Crystal & Symmetry & System & Method & Result \\
\hline
ScRh$_2$NiB & P4/mmm & biaxially strained by +3% in the (110) plane & HSE06 & average DOS within approximately ±0.2 eV of the Fermi level 0.043 states/eV per atom; ΔE vs. the undeformed cell 25.12 meV per atom; mean in-plane stress σ$_∥$ (positive = tensile) 10.05 GPa \\
Zr$_3$S$_4$Te$_2$ & P3m1 & biaxially strained by -3% in the (0001) plane & optB88-vdW & average DOS within approximately ±0.2 eV of the Fermi level 0.279 states/eV per atom \\
ordered BaZn$_2$Al$_{0.5}$Ga$_{0.5}$Ge & Amm2 & - & r2SCAN & average DOS within approximately ±0.2 eV of the Fermi level 0.344 states/eV per atom \\
TiPSe & Immm & - & optPBE-vdW & average DOS within approximately ±0.2 eV of the Fermi level 0.173 states/eV per atom \\